Simulation summary

r2SCAN+rVV10 run on CF4/Cu(111), clean surface, molecular adsorption, coverage 1.14 nm⁻² finished: shortest nonbonded F···Cu distance between adsorbate F and surface Cu = 3.17 Å, largest change in d(C–F) from the free to the adsorbed molecule = -0.002 Å